{"formula": "SrFBr", "sg": "P63/mmc", "xc": "DFT (PBEsol)", "remark": "without LO-TO splitting", "top optical phonon [cm⁻¹]": 291}
{"formula": "ordered Ge0.125Si0.875", "sg": "Pm, monoclinic", "case": "+3% shear strain between [010] and [100]", "xc": "DFT (PBEsol)", "remark": "without LO-TO splitting", "top optical phonon [cm⁻¹]": 498}
{"formula": "Hf2TiNbO8 (hafnium titanium niobium oxide)", "sg": "P1, triclinic", "xc": "SevenNet-0 (machine-learned potential)", "remark": "without LO-TO splitting", "top optical phonon [cm⁻¹]": 645}
{"formula": "ordered In0.75Ga0.25As", "sg": "P-43m, cubic", "xc": "DFT (PBE)", "remark": "doubtful; without LO-TO splitting", "top optical phonon [cm⁻¹]": 209}